Simulation summary

| Compound | System | Method | Smallest-magnitude principal value of the ¹⁴N hyperfine tensor [MHz] | Principal component of A(¹⁴N) with the second-largest magnitude [MHz] | A(¹⁴N) principal value (largest in magnitude) [MHz] | Part of the ¹⁴N hyperfine constant a_iso due to core-electron spin polarization [MHz] |
|---|---|---|---|---|---|---|
| w-AlN | substitutional Sc impurity at the Al site complexed with a substitutional Zr impurity at the Al site (Sc_Al–Zr_Al), charge 0, spin 1/2, about C1 symmetry, nucleus: N with 2 Al at 1.83 to 1.84 Å, 1 Zr at 2.04 Å and 1 Sc at 2.06 Å, 2.04 Å from the atom with the most spin | HSE06 hybrid DFT | 2.79 | -2.83 | -3.32 | -0.64 |